DFT results

We ran r²SCAN+rVV10 on a 6-layer stack of WS2 in AbA BcB AbA BcB CaC BcB stacking (sites labeled bottom to top, uppercase for anions and lowercase for cations) and found that its fixed lattice constant (a = a_monolayer) is 3.173 Å, its dipole potential step (upper vacuum relative to lower vacuum) is -55.3 mV and its out-of-plane dipole moment per unit area P_2D (positive upward) is -0.490 pC/m.